DFT results

formula	case	method	Ge-O distance at the transition state (a bond that the reaction forms) [Å]	Ge-H distance at the transition state (a bond that the reaction forms) [Å]	scissile O–H bond length in the transition structure [Å]	TS bond distance of the Ge–Ge bond cleaved in the reaction [Å]
H/Ge(100)-(2×1) with H-Ge-Ge-H dimers	etch step (*Ge)2(*GeH)GeBr + H2O(g) → (*Ge)2GeBr(OH) + *GeH2 (H2O breaking the Ge-Ge dimer bond), 1.28 nm² surface cell	r²SCAN+rVV10	2.08	2.18	1.01	3.31